First-principles data

Calculations on MoReS2Se2 (P-6m2) with rev-vdW-DF2 yield a heat of formation of -0.53 eV per atom.

Calculations on FePtGeSi (P2$_1$, #4) with PBEsol (remark: doubtful: it includes the strain energy of another functional's geometry) yield a heat of formation of -0.27 eV per atom.